Computed values

[transition-state theory on HSE06-D3(BJ)//r2SCAN+rVV10] amorphous SiO2 with 4.1 OH per nm², etch step (*O)2SiF2 + H2O(g) + H2O(g) → (*O)SiF2(OH) + *OH + H2O(g) (H2O breaking the Si-O back bond, with a second H2O as the proton's relay; once the site has reacted with 1 HF), at the Si that starts bonded to F at 1.57, F at 1.58, O at 1.60 and O at 1.61 Å, whose 1.61 Å bond breaks, 1.45 nm² cell (remark: r2SCAN+rVV10 missed its lab check on barriers; one patch of a glass that a learned potential made; one site of one small amorphous model; the surface is metastable, as it has a lower form): log10 of the forward rate constant (s⁻¹) at 25 °C, starting from the adsorbed reactant = -4.6, log10 of the forward rate constant (s⁻¹) at 250 °C, starting from the adsorbed reactant = 1.8, log10 of the forward rate constant (s⁻¹) at 600 °C, starting from the adsorbed reactant = 5.1
[transition-state theory on r2SCAN+rVV10] β-Si3N4(0001) substrate with reactive-site densities of 6.0 NH2/nm² and 6.0 NH/nm², reaction N-Ti(NMe2)3* + NH3 → N-Ti(NH2)(NMe2)2* + HNMe2 (co-reactant's ligand exchange; following N-H* + Ti(NMe2)4 → N-Ti(NMe2)3* + HNMe2; the grafted Ti is bonded to one NH of the surface), 1.50 nm² surface cell (remark: this method missed its lab check on barriers): base-10 logarithm of the rate constant (s⁻¹) at 300 °C, with the adsorbed state as the initial state = 7.0, base-10 logarithm of the rate constant (s⁻¹) at 400 °C, with the adsorbed state as the initial state = 8.0
[transition-state theory on r2SCAN+rVV10] bare germanium (001) wafer surface, 2×1 reconstructed, reaction Si (adatom) + Ge (top layer) → Si (top layer) + Ge (adatom) (an adatom's exchange into the top layer), 2.56 nm² surface cell (remark: not checked against measurements): log10[k(300 °C)/s⁻¹] = 6.7, log10[k(400 °C)/s⁻¹] = 7.6, log10[k(500 °C)/s⁻¹] = 8.3
[transition-state theory on rev-vdW-DF2//r2SCAN+rVV10] bare Si(001)-(2×1) surface, biaxial strain +1.5%, reaction SiH2Cl2(g) → SiH2Cl* + Cl* (dissociative adsorption; the two halves go to the two atoms of one dimer) at whichever two nearby dimer atoms give the lowest path (bare Si and bare Si), 2.44 nm² surface cell (remark: r2SCAN+rVV10 missed its lab check on barriers; a barrierless path may exist): base-10 logarithm of the rate constant (s⁻¹) at 800 °C, with the adsorbed state as the initial state = 11.2, base-10 logarithm of the rate constant (s⁻¹) at 1000 °C, with the adsorbed state as the initial state = 11.3
[transition-state theory on HSE06-D3(BJ)//r2SCAN+rVV10] otherwise H-terminated Ge(001)-(2×1), reaction H2Se(g) → SeH* + H* (dissociative adsorption) at the two atoms of one dimer (bare Ge and bare Ge), 2.56 nm² surface cell (remark: r2SCAN+rVV10 missed its lab check on barriers): base-10 logarithm of the rate constant (s⁻¹) at 300 °C, with the adsorbed state as the initial state = 11.2, base-10 logarithm of the rate constant (s⁻¹) at 400 °C, with the adsorbed state as the initial state = 11.2, base-10 logarithm of the rate constant (s⁻¹) at 500 °C, with the adsorbed state as the initial state = 11.3
[transition-state theory on rev-vdW-DF2//r2SCAN+rVV10] amorphous HfO2 with 6.7 OH per nm², etch step HF(g) → F (on 1 Hf) + H (on 1 O) (HF splitting its H-F bond, starting over Hf and O), 1.19 nm² cell (remark: not checked against measurements; one patch of a glass that a learned potential made): base-10 logarithm of the forward rate constant in s⁻¹ at 25 °C, with the adsorbed state as the initial state = 8.5, base-10 logarithm of the forward rate constant in s⁻¹ at 250 °C, with the adsorbed state as the initial state = 10.1, base-10 logarithm of the forward rate constant in s⁻¹ at 600 °C, with the adsorbed state as the initial state = 11.0
[transition-state theory on rev-vdW-DF2//r2SCAN+rVV10] NiAl(110) with a terrace Cl coverage of 6.5 nm⁻², etch step *AlCl + *Cl → AlCl2(g) (the Al is an adatom, and takes Cl from the terrace), 0.92 nm² surface cell (remark: not checked against measurements; the products lie above the transition state): lg(k/s⁻¹) for passage over the barrier at 25 °C = 11.3, lg(k/s⁻¹) for passage over the barrier at 250 °C = 11.8, lg(k/s⁻¹) for passage over the barrier at 600 °C = 12.1
[transition-state theory on rev-vdW-DF2//r2SCAN+rVV10] 4H-polytype SiC(0001) covered by H, reaction H* + H* → H2(g) (recombinative desorption) at two neighbouring top atoms (Si-H and Si-H), 0.98 nm² surface cell (remark: r2SCAN+rVV10 missed its lab check on barriers; a spin crossing wasn't calculated): log10[k(1100 °C)/s⁻¹] = 4.2, log10[k(1350 °C)/s⁻¹] = 6.0, log10[k(1600 °C)/s⁻¹] = 7.3
[transition-state theory on RPBE//r2SCAN+rVV10] clean (10-10) face of GaN, reaction AlCl3(g) → AlCl2* + Cl* (dissociative adsorption; AlCl2 goes to the N atom and Cl to the Ga atom) at two top atoms that surface each other across a trough (bare Ga and bare N), 1.32 nm² surface cell (remark: r2SCAN+rVV10 missed its lab check on barriers): base-10 logarithm of the rate constant (s⁻¹) at 700 °C, with the adsorbed state as the initial state = 11.3, base-10 logarithm of the rate constant (s⁻¹) at 900 °C, with the adsorbed state as the initial state = 11.4, base-10 logarithm of the rate constant (s⁻¹) at 1100 °C, with the adsorbed state as the initial state = 11.5
[transition-state theory on r2SCAN+rVV10] hydroxylated bixbyite Y2O3(111), with 3.1 bridging OH per nm², reaction OH* + aniline → NHPh* + H2O (surface group's replacement), 1.94 nm² cell (remark: not checked against measurements; a higher saddle may lie on the way; the product isn't quite the equation's; the products lie above the transition state): base-10 logarithm of the rate constant (s⁻¹) at 100 °C, with the adsorbed state as the initial state = 1.8, base-10 logarithm of the rate constant (s⁻¹) at 200 °C, with the adsorbed state as the initial state = 4.3, base-10 logarithm of the rate constant (s⁻¹) at 300 °C, with the adsorbed state as the initial state = 5.9, base-10 logarithm of the rate constant (s⁻¹) at 400 °C, with the adsorbed state as the initial state = 7.0
[transition-state theory on ωB97M-V//r2SCAN+rVV10] hydroxylated monoclinic ZrO2(-111), with 2.3 terminal OH, 2.3 bridging OH and 2.3 H2O per nm², reaction O-H* + GaMe3 → O-GaMe2* + CH4 (first ligand exchange), 1.33 nm² surface cell (remark: r2SCAN+rVV10 missed its lab check on barriers; other bonds change too): base-10 logarithm of the rate constant (s⁻¹) at 100 °C, with the adsorbed state as the initial state = 2.2, base-10 logarithm of the rate constant (s⁻¹) at 200 °C, with the adsorbed state as the initial state = 4.5, base-10 logarithm of the rate constant (s⁻¹) at 300 °C, with the adsorbed state as the initial state = 6.0, base-10 logarithm of the rate constant (s⁻¹) at 400 °C, with the adsorbed state as the initial state = 7.0
[transition-state theory on HSE06-D3(BJ)//r2SCAN+rVV10] a-InGaZnO4 surface, OH coverage 6.9 nm⁻², reaction O-H* + ZnEt2 → O-ZnEt* + C2H6 (first ligand exchange), 1.16 nm² surface cell (remark: r2SCAN+rVV10 missed its lab check on barriers; one patch of a glass that a learned potential made): base-10 logarithm of the rate constant (s⁻¹) at 100 °C, with the adsorbed state as the initial state = 6.1, base-10 logarithm of the rate constant (s⁻¹) at 200 °C, with the adsorbed state as the initial state = 7.5, base-10 logarithm of the rate constant (s⁻¹) at 300 °C, with the adsorbed state as the initial state = 8.4, base-10 logarithm of the rate constant (s⁻¹) at 400 °C, with the adsorbed state as the initial state = 9.1
[transition-state theory on ωB97M-V//r2SCAN+rVV10] fluorinated α-Al2O3(0001), with 10.2 F per nm², ligand transfer F* + AlCl(CH3)2 → CH3* + AlFCl(CH3), which hands CH3 to a top Al atom (originally bonded to 2 O and 2 F), 1.37 nm² cell (remark: r2SCAN+rVV10 missed its lab check on barriers; a higher saddle may lie on the way; the products lie above the transition state; the starting site has a lower form): base-10 logarithm of the forward rate constant in s⁻¹ at 150 °C, with the adsorbed state as the initial state = 4.0, base-10 logarithm of the forward rate constant in s⁻¹ at 250 °C, with the adsorbed state as the initial state = 5.6, base-10 logarithm of the forward rate constant in s⁻¹ at 350 °C, with the adsorbed state as the initial state = 6.7
[transition-state theory on r2SCAN+rVV10] hydroxyl-terminated β-Ga2O3(010), 5.8 terminal OH and 5.8 bridging OH per nm², reaction O-H* + InCp → O-In* + CpH (first ligand exchange), 1.37 nm² surface cell (remark: this method missed its lab check on barriers): base-10 logarithm of the rate constant (s⁻¹) at 300 °C, with the adsorbed state as the initial state = 8.5, base-10 logarithm of the rate constant (s⁻¹) at 400 °C, with the adsorbed state as the initial state = 9.1
[transition-state theory on rev-vdW-DF2//r2SCAN+rVV10] AlN(10-10) passivated with a single NH2 on every outermost Al and a single H on every outermost N, etch step *Al + *NH2 + HF(g) + H2O(g) → *Al-F + H2O(g) + NH3(g) (HF turning NH2 into NH3, with H2O as the proton's relay), 0.93 nm² surface cell (remark: not checked against measurements): log10 of the rate constant of crossing the barrier in s⁻¹ (from an intermediate, 25 °C) = 5.4, log10 of the rate constant of crossing the barrier in s⁻¹ (from an intermediate, 250 °C) = 8.6, log10 of the rate constant of crossing the barrier in s⁻¹ (from an intermediate, 600 °C) = 10.3